Calculated properties

With HSE06+BSE, we obtain for Na2Mn3Cl8 in #166 (parallel (FM) spin order) a refractive index at 589 nm with excitons of 1.764. Calculations on cubic calcium metasilicate perovskite (biaxially strained by -2.25% in the (001) plane, cell otherwise fixed) with HSE06+BSE yield a refractive index at 589 nm with excitons of 1.937. When unstrained CaSiO3 (phase not stated) is measured, the refractive index is 1.61. With G0W0+BSE, we obtain for LaYAl2O6 in #123 a refractive index at 589 nm with excitons of 2.102. With HSE06+BSE, we obtain for beta-lithium nitride in #194 (shear strain of +4.5% between the [11-20] and [1-100] directions) a refractive index at 589 nm with excitons of 2.579. Experimentally, unstrained Li3N (P6/mmm) has a refractive index of 2.12 (at 589 nm, only one index listed).